| crystal | space group | functional | result | experimental value |
|---|---|---|---|---|
| rock-salt InSb(311) surface | - | r²SCAN+rVV10 | work function 4.57 eV | InSb (F-43m): work function 4.62 eV |
| BiInO₂ | P6₃/mmc, no. 194 | r²SCAN+rVV10 | volume 16.6 Å³/atom | - |
| BaVO3 | P1 | r²SCAN+U | formation energy -2.89 eV/atom | - |
| RbCuO | I4/mmm, no. 139 | DFT-HSE06 | calculated band gap 2.75 eV | - |